Simulation summary

Nb2S in P4/nmm (spin-orbit: if heavy) was studied in isotropic Eliashberg theory in r2SCAN, where its superconducting transition temperature from isotropic Eliashberg theory equals 8.0 K.

Within r2SCAN, a (10-14)-oriented HgZnS2 surface in R3m is found to have a surface energy of 0.38 J m-2.